Calculated properties

InGaZnO4 (R3m) with Lu on 11.1% of the Zn sites (1.4×10²¹ cm⁻³), crystal with Ga and Zn in separate layers, periodic array of neutral dopants, at the undoped r2SCAN lattice, no spin-orbit coupling | HSE06 on r2SCAN geometries (remark: not checked against measurements) | VBM energy of the doped crystal relative to the pristine VBM, after alignment at the host cores -0.166 eV | VBM spectral weight 73 % | proportion of the VBM wavefunction residing on Lu 0.5 % | conduction-band shift ΔEc relative to the undoped crystal, aligned at the host cores -0.147 eV | unfolded spectral weight of the conduction band minimum 99 % | Lu contribution to the conduction band minimum 1.4 %
gaseous Mo(CO)2(NO), name: dicarbonyl(nitrosyl)molybdenum | binary-encounter-Bethe (BEB) theory on G0W0 levels//ωB97X-D3(BJ) (remark: not checked against measurements) | peak value of the total electron ionisation cross-section Q_ion 16.0 Å² | electron energy at which the ionization cross section peaks 82 eV
Mg atom inserted into amorphous Na2Si2O5, ensemble mean over amorphous models, lowest-energy site in each | PBEsol on r2SCAN geometries (remark: not checked against measurements; a learned potential made the glass; a charge between them is left out, as it didn't stay on the guest) | (+2/0) charge transition level above the VBM 3.15 eV
non-crystalline Ti72B18N10, liquid-quenched | DFT (PBEsol) (remark: a learned potential made the glass) | minimum N–N interatomic distance 2.66 angstrom | shortest N–B nearest-neighbor distance 2.73 angstrom | shortest N–Ti nearest-neighbor distance 1.94 angstrom | minimum B–B interatomic distance 1.68 angstrom | shortest B–Ti nearest-neighbor distance 2.12 angstrom | minimum Ti–Ti interatomic distance 2.39 angstrom
an adatom of Sc on free-standing monolayer 2H-MoTe2 | hybrid DFT (HSE06) (remark: the same atoms are lower as another defect; such sites, shapes and spins missed their lab check) | Δz of Sc above the outermost atomic plane (q = +1) 1.87 angstrom | Bader charge on Sc (q = +1) 1.17 e | nearest-neighbor distance of the Sc atom (to Te) in the 0 charge state 2.77 angstrom | Δz of Sc above the outermost atomic plane (q = 0) 1.69 angstrom | Bader charge on Sc (q = 0) 1.33 e | nearest-neighbor distance of the Sc atom (to Te) in the -1 charge state 2.84 angstrom
reaction Ir(C2H4)2(acac)* → Ir(C2H4)(acac)* + C2H4* on Ir(211) precovered with 5.5 H per nm², 1.82 nm² cell, acac: acetylacetonate | harmonic transition-state theory on RPBE//rev-vdW-DF2 (remark: DFT didn't follow the whole path; may be too fast, as any rise to the separated fragments isn't counted) | log10 of the probability of reaction per impinging gas molecule at 300 °C, provided the layer does not block it -14.0
the gas-phase ion-pair formation e⁻ + TiCl4(AsH3) → TiCl3(AsH3)⁺ + Cl⁻ + e⁻ | CCSD(T)//ωB97X-D3(BJ) (remark: not checked against measurements; some of this molecule's thresholds have a large triples correction) | thermochemical threshold at 0 K 7.24 eV
2×1-reconstructed silicon (100) surface with each dimer capped by one OH and one H, every OH at the same end along the row, reaction O-H* + O-SiH(NMe2)2* → (O)2SiH(NMe2)* + HNMe2 (later ligand exchange; following O-H* + SiH(NMe2)3 → O-SiH(NMe2)2* + HNMe2; the grafted Si is bonded to one O of the surface), lateral cell size 1.18 nm² | r2SCAN+rVV10 (remark: so low a frequency is only rough) | imaginary wavenumber of the transition state (lower limit) 134 1/cm
ferroelectric orthorhombic (Pca2_1) ZrO2(001) sandwiched between RhAl(110) electrodes under short-circuit conditions, 8 cation planes thick, CsCl-type RhAl strained to fit the film, abrupt single-domain model, polarization counted from cubic fluorite, polarized from bottom to top, with one O moved from the film's outermost layer into the electrode at the bottom interface, one per 80 Å², neutral cell, planes counted from the interface that the polarization points away from | r2SCAN+rVV10 (remark: not checked against measurements; the moved atom left the layer that it was put in) | local band energy relative to EF in cation plane 7, with the defect minus without -0.03 eV | local band energy relative to EF in cation plane 8, with the defect minus without 0.00 eV
Si–C bond cleavage in the SiC or SiCO cluster model SiF3-CH2Si(OH)3 by OH⁻ in aqueous solution, extra explicit waters: 3, etchant: 1 M, mechanism: associative | ωB97M-V/SMD//B3LYP-D4 (remark: this method missed its lab check; the change with temperature is unreliable) | activation free energy at 80 °C (largest rise from the reactants or any earlier minimum, on or off the pathway) 141.4 kJ/mol | log10 of the per-bond transition state theory rate in s⁻¹ at 80 °C in 1 M etchant -8.1
gaseous BMe2(NH3), name: amminedimethylboron | G0W0@ωB97X-D3(BJ)//ωB97X-D3(BJ) (remark: not checked against measurements) | binding energy of occupied level 1 counted down from the HOMO, degenerate levels counted once 5.5 eV | binding energy of occupied level 2 counted down from the HOMO, degenerate levels counted once 10.5 eV | binding energy of occupied level 3 counted down from the HOMO, degenerate levels counted once 11.7 eV | binding energy of occupied level 4 counted down from the HOMO, degenerate levels counted once 12.9 eV | binding energy of occupied level 5 counted down from the HOMO, degenerate levels counted once 13.3 eV | binding energy of occupied level 6 counted down from the HOMO, degenerate levels counted once 13.7 eV
the reaction CHCHCCHCCH* → CHCCHCCHC* + H* on Rh(100) | rev-vdW-DF2 (remark: not checked against measurements) | energy of reaction with all species adsorbed separately 0.03 eV
(101)-oriented alpha-cristobalite SiO2 with 4.9 Q3 Si-OH surface sites per nm², band of the rock of CH3 bonded to N (mixed with the antisymmetric N-C stretch of CH3 bonded to N; the 3rd highest in wavenumber of 3 such; 6 modes per cell) at the reacting site after the step La-O-H* + Hf(NMe2)4 → La-O-Hf(NMe2)3* + HNMe2 (earlier: LaCp3 binds at O-H and loses Cp as CpH, then H2O replaces the grafted group's Cp with OH, releasing CpH (twice)), A_cell = 1.6 nm² | DFT (PBEsol) (remark: such values missed their lab check in r2SCAN+rVV10; another conformer than in r2SCAN+rVV10; other bonds also changed, which the equation doesn't show; the product may have lower forms) | intensity-weighted harmonic frequency ΣI_iω_i/ΣI_i 1039 1/cm
amorphous In-Ga-Zn-O (In:Ga:Zn = 5:1:3), In atom (bonded to 5 O; to 7 O without the defect; 3.69 Å from the defect) at interstitial H (charge -1; as a hydroxyl; nearest metals Ga at 2.3 Å, Zn at 2.4 Å, In at 2.7 Å, Zn at 2.8 Å and In at 2.9 Å) | DFT (r2SCAN) (remark: such values missed their lab check, which had only other elements; a learned potential made the glass; it may ionize in a larger cell; metals trap two of the electrons, and in HSE06 such forms are almost never as stable as charge +1; includes a lasting rearrangement of the glass) | ¹¹⁵In nuclear quadrupole coupling constant (C_Q) -198 MHz | quadrupole asymmetry parameter η 0.43
alpha-aluminium oxide, Y_Al-C_O, charge +3, spin 1/2, about C1 symmetry, nucleus: O with 4 Al at 1.84 to 1.96 Å, 2.52 Å from the atom with the most spin | r2SCAN on HSE06 geometries (remark: the sign means little, as η is near 1) | quadrupolar coupling constant χ of oxygen-17 2.03 MHz
surface Al(CH3)2Cl splitting into Al(CH3)Cl and CH3, all adsorbed, on Al/Rh-terminated RhAl(110) precovered with 3.0 CH2CHCH2 per nm², lateral cell area: 1.01 nm² | r2SCAN+rVV10//rev-vdW-DF2 (remark: the same calculation in rev-vdW-DF2 missed its lab check on clean surfaces' barriers; the barrier may be too high, as the path starts above the reactants' lowest state) | forward barrier Ea,fwd, referenced to the adsorbed reactant 1.01 eV | ETS relative to the gas-phase reactant -0.71 eV | transition-state energy relative to that on the clean surface, both referenced to the gas phase 1.13 eV
bare C54-TiSi2(001), surface Si atom (bonded to 4 Ti and 2 Si, and to Sn of the adsorbate; level with the adsorbate-free surface's top heavy atom) beside intact adsorbed Sn(NMe2)4, coverage 0.64 per nm² | RPBE ΔSCF on r2SCAN+rVV10 geometries (remark: its lab check passed, but had no case like this; the thin slab distorts; the surface is metastable, as it has a lower form; partly dissociated, with a bond stretched by over 18%; at best metastable, as a reacted form is lower) | binding energy of the Si 2p3/2 photoemission line (zero at the Fermi level, calibrated using one measured line) 99.22 eV | Si 2p3/2 BE shift from the substrate signal 0.14 eV
alpha-quartz germanium oxide (No. 152), point defect Au_i | r2SCAN with HSE06 band edges (remark: a lower state may be missing) | zero-phonon line for hole capture in charge state -1 4.02 eV | dFC (hole capture, initial charge state -1) 1.21 eV | emission linewidth at room temperature for hole capture by the -1 charge state 0.66 eV
ordered In0.25Al0.75P (No. 215), point defect Re_Al, ordered phase of the alloy | hybrid DFT (HSE06) (remark: spin-orbit coupling matters here, and is left out; less sure for a partly filled d or f shell; the host's gap may be too narrow) | (+1/0) charge transition level above the VBM 0.93 eV | (+1/0) charge transition level below the CBM 1.47 eV | (0/-1) charge transition level above the VBM 2.05 eV | (0/-1) charge transition level below the CBM 0.35 eV
4H-SiC (P63mc), Al on Si's site next to Sc on Si's site, 4H polytype, charge -1, spin 1/2, on the hexagonal site of Si and the quasi-cubic site of Si, about Cs symmetry | hybrid DFT (HSE06) | total net spin on aluminum atoms 0.01 electrons | total net spin on carbon atoms 0.86 electrons | total net spin on scandium atoms 0.10 electrons | total net spin on silicon atoms 0.03 electrons
Ti (P63/mmc), Mn on Ti's site at the top of the slip by 1/3[-12-10] on (10-10) | RPBE on r2SCAN geometries (remark: not checked against measurements) | segregation energy at the site closest to the fault plane (negative = bound) 0.064 eV | ΔE_seg (most favorable site near the fault, negative = segregation favored) -0.114 eV
a-In-Zn-O (cation ratio In:Zn = 1:3), O atom (neighbours Zn at 1.92 Å (which has 4 O), Zn at 1.94 Å (4 O), In at 2.08 Å (5 O), Zn at 2.08 Å (4 O); 2.96 Å from the defect) at an O vacancy holding one H (charge +1; as H on metal; the missing O was bonded to 1 In and 3 Zn; nearest metals Zn at 1.8 Å, In at 2.1 Å, Zn at 2.5 Å, Zn at 2.6 Å and Zn at 2.9 Å) | HSE06 ΔSCF on r2SCAN geometries (remark: not checked against measurements; a learned potential made the glass; without the cell's charged background, about 0.2 eV higher per unit of positive charge) | O 1s binding energy relative to the average for oxygen in the defect-free film 0.52 eV
InGaZnO4, recoiling O atom, layered, Ga/Zn-ordered structure, axes b < a < c, bonded to 1 Ga and 3 In, 182-atom cell at 0 K, kicked about 3° off [100], 62° from pointing at a bonded neighbour, on a line that passes 0.9 Å from the In atom 3.9 Å ahead, one trajectory after a recoil of 14.3 eV | r2SCAN molecular dynamics (remark: may be off, as a trajectory didn't conserve energy well) | instantaneous KE of the primary recoil (t = 313.16 fs) 0.07 eV
Ge4Se3S (P-1), B on S's site, an ordered alloy | DD-RSH-CAM (remark: a charge may not be stable; a further charge may be stable) | max. stable charge state q 3 e
slab of Ge(110) whose top-layer atoms are each capped with one H, etch step (*Ge)(*GeH)2Ge(OH) + H2O(g) → (*Ge)(*GeH)Ge(OH)2 + *GeH2 (H2O breaking the Ge-Ge chain bond), 1.36 nm² slab model | r2SCAN+rVV10 | r(Ge–O) (newly formed bond, product) 1.80 angstrom | r(Ge–H) (newly formed bond, product) 1.53 angstrom
beta-gallia (No. 12), S_O-S_O, charge +1, spin 1/2, on the O site with 3 Ga at a mean 1.91 Å and the O site with 3 Ga at a mean 1.91 Å, about Ci symmetry, nucleus: O with 3 Ga at 1.84 to 1.95 Å, 3.14 Å from the atom with the most spin, mean of 2 alike | hybrid DFT (HSE06) (remark: this charge is never the stable one) | smallest-magnitude principal value of the ¹⁷O hyperfine tensor -4.73 MHz | ¹⁷O HFC principal value Aii (second largest in magnitude) -4.79 MHz | ¹⁷O principal hyperfine coupling constant (largest in magnitude) -11.8 MHz | core spin-polarisation contribution to A_iso(¹⁷O) 1.77 MHz
gaseous SnCl3(StBu), name: (tert-butanethiolato)trichlorotin | G0W0@ωB97X-D3(BJ)//ωB97X-D3(BJ) (remark: not checked against measurements) | binding energy of occupied level 8 counted down from the HOMO, degenerate levels counted once 13.7 eV | binding energy of occupied level 9 counted down from the HOMO, degenerate levels counted once 14.5 eV | binding energy of occupied level 10 counted down from the HOMO, degenerate levels counted once 15.8 eV | binding energy of occupied level 11 counted down from the HOMO, degenerate levels counted once 16.0 eV | binding energy of occupied level 12 counted down from the HOMO, degenerate levels counted once 16.9 eV | binding energy of occupied level 13 counted down from the HOMO, degenerate levels counted once 18.6 eV
reaction Co(EtCp)2* → Co(EtCp)* + (EtCp)* on Si-terminated CoSi2(111) precovered with 5.4 Cl per nm², lateral cell area: 1.49 nm² | harmonic transition-state theory on RPBE//rev-vdW-DF2 (remark: the saddle has no imaginary mode on a rigid slab; any barrier to entering the layer is left out; DFT didn't follow the whole path; the saddle is mainly another motion than the bond's breaking; may be too fast, as any rise to the separated fragments isn't counted) | log10 of the probability of reaction per impinging gas molecule at 300 °C, provided the layer does not block it -26.0
tetragonal rutile stannic oxide, point defect Ag_Sn, M_tot = 2 μ_B at q = -1, M_tot = 1 μ_B at q = -2 | r2SCAN + one-dimensional multiphonon theory with HSE06 coupling (remark: one charge would lose its carrier to a band; other routes probably dominate; such values missed their lab check badly, and real capture can be far faster) | σp (direct multiphonon, 300 K, q = -2) 2.5e-23 cm²
gas-phase reaction between WF6 and GeH2 yielding the insertion product W(GeH2F)F5 | PW6B95-D3(BJ)//ωB97X-D3(BJ) (remark: the same calculation in ωB97M-V missed its lab check on activation energies) | enthalpy of the singlet transition state for step 1 of 2 relative to the separated reactants at 298 K 10.7 kJ/mol
O vacancy near the HfO2/SiO2/Si0.75Ge0.25(001) interface (Si0.75Ge0.25 strained to Si), 1.3 Å into amorphous SiO2 from interface 1, the upper Si0.75Ge0.25(001) face against SiO2, site bonded to 2 Si | HISS (remark: one site in one model; not converged with the cell's size; the same calculation in HSE06 missed its lab check) | effective correlation energy U for defect charge q = +1 -1.20 eV
amorphous In-Ga-Zn-O (In:Ga:Zn = 1:1:2), O atom (bonded to 2 Ga and 1 Zn; 3.29 Å from the defect) at an O vacancy (charge +2; the missing O was bonded to 1 In, 1 Ga and 1 Zn; nearest metals In at 2.2 Å, Ga at 2.3 Å, Zn at 2.4 Å, Zn at 3.2 Å and Zn at 3.3 Å) | DFT (r2SCAN) (remark: not checked against measurements; a learned potential made the glass; without the cell's charged background, about 0.2 eV higher per unit of positive charge; with the core hole its sign may differ) | initial-state contribution to the O 1s binding energy shift from the average over O atoms in the defect-free film 0.26 eV | initial-state O 1s core-level shift (CLS) from the same atom's binding energy in the pristine structure 0.09 eV